* lithium silver telluride LiAgTe (P-6m2): PBEsol volume 25.2 Å³ per atom
* Nb2CuCS2 (P3m1), biaxially strained by -0.5% in the (11-20) plane: r2SCAN density of electronic states g(E) within roughly 0.2 eV on either side of the Fermi level 0.244 states/eV per atom, ΔE vs. the undeformed cell 0.751 meV/atom, mean biaxial stress (tension positive) -1.645 GPa
* Ba2SiS4 (Ama2): PET-OMAD-S (machine-learned potential) lowest Γ-point phonon frequency excluding acoustic modes (imaginary reported as negative) 35.22 cm⁻¹
* Li3TaS4 (P-43m): PBEsol computed E_g^dir 3.454 eV
* YAgSn2S4 (P2/m): r2SCAN+rVV10+SOC volume 22.8 Å³ per atom
* MoCuAl intermetallic (P4/nmm): r2SCAN volume 14.0 Å³ per atom
* Na3Ba2CaP2As (Amm2), cell parameters taken from Na3Ba2CaP2Sb: PBEsol (remark: doubtful) ε(0) 26.2
* zinc vanadium oxide ZnV2O6 (Amm2), (001) biaxial strain, ε_∥ = +2%, ε_⊥ = 0: r2SCAN average nearest-neighbor distance 1.753 Å, longest V–neighbour distance in the first coordination sphere 1.851 Å
* lanthanum yttrium iron silicide La2YFe3Si6 (C2/m): r2SCAN ΔH_f -0.51 eV/atom
* gold tin bismuth antimonide Au3Sn6BiSb2 (C2/m), +1.5% [001] uniaxial strain, lateral dimensions fixed: PBEsol lowest Γ-point phonon frequency excluding acoustic modes (imaginary reported as negative) 32.48 cm⁻¹
* ordered Ba0.5Ca0.5Te (R3m): PBEsol ΔH_f -1.66 eV/atom
* ordered Sr0.5Ca0.5RhSn (Imma): MS0 (remark: doubtful: it includes the strain energy of another functional's geometry) ΔH_f -0.68 eV/atom
* copper chromium selenide CuCrSe2 (R3m): PET-OMat-S (machine-learned potential) (remark: without LO-TO splitting) highest Γ-point phonon frequency 271 cm⁻¹
* La2FeZnO6 (R-3): PBEsol ΔH_f -2.49 eV/atom
* LuGeBi (Cmcm): PBEsol volume 23.7 Å³ per atom
* Ga2S2Te (I41md): PET-OMAD-S (machine-learned potential) (remark: without LO-TO splitting) highest Γ-point phonon frequency 373 cm⁻¹
* lead iron sulfide PbFe2S4 (I4/m): LDA+U net magnetization 0.00 μ_B/atom
* Cs5H3F2 (C2/m), -1.2% biaxial strain in the (001) plane: PBE0-1/3 computed electronic band gap 5.17 eV
* La2AgZn3 (P-6m2): HSE06 ΔH_f -0.34 eV/atom
* MoRu2Ni2 intermetallic (I4mm): PBEsol density of electronic states g(E) within roughly 0.2 eV on either side of the Fermi level 1.176 states/eV per atom, G_H 121.7 GPa, isotropic Young's modulus in the Voigt–Reuss–Hill (VRH) scheme 318.9 GPa, second-order elastic constant C11 449.0 GPa, second-order elastic constant C12 174.3 GPa, second-order elastic constant C13 229.1 GPa
* Ca3Ag2 intermetallic (P-3m1): PBEsol density of electronic states g(E) within roughly 0.2 eV on either side of the Fermi level 0.862 states/eV per atom, G_H 11.45 GPa, isotropic Young's modulus in the Voigt–Reuss–Hill (VRH) scheme 30.69 GPa, second-order elastic constant C11 44.87 GPa, second-order elastic constant C12 26.51 GPa, second-order elastic constant C13 24.17 GPa
* BaZn4Ge2Si (P4/mmm): PBEsol compression modulus 68 GPa
* Ca2Co4B4ON (Cmmm): PBEsol mean O–neighbor distance (2 nearest neighbors) 1.538 Å
* Be2HgZnSe4 (P3m1): HSE06 computed E_g^dir 1.475 eV